Task: estimate the DFT (PBEsol) result for CaGePd (P2$_1$/c).
Answer: DOS within ~0.4 eV of E$_F$ 0.407 states/eV per atom, VRH shear modulus G 28.57 GPa, VRH Young's modulus 74.98 GPa, Poisson's ratio (Voigt–Reuss–Hill average) 0.312, longitudinal sound speed in the polycrystalline material 4.154 km s⁻¹ and polycrystalline transverse sound velocity 2.171 km s⁻¹

Task: estimate the r2SCAN0 result for a neutral vanadium-on-tungsten antisite defect (site 1 of 2) in MoTe$_8$VW$_2$ (P3m1) (simulation box of 36 atoms) (remark: doubtful: the moment doesn't fit the electron count, so bands are partly filled on this k-mesh).
Answer: total spin magnetic moment of the cell 3.5 Bohr magnetons and maximum site-projected spin moment 1.727 Bohr magnetons

Q: What does PET-MAD-S 1.6 (machine-learned potential) give for Ag$_2$CuPd$_6$V$_3$ (Cmmm)?
A: The polycrystalline transverse sound velocity is 2.426 km s⁻¹ and the Debye temperature (elastic) is 330.7 K.

Q: What does HSE06 hybrid DFT give for a ruthenium atom occupying a niobium lattice site in fergusonite LuNbO$_4$ (12.5% Ru doping)?
A: The cell parameter a is 6.945 Å, the cell length b is 10.86 Å, the c is 5.021 Å, the mean distance between the dopant and its 4 nearest neighbours is 1.849 Å and the volume change per atom is -0.398 %.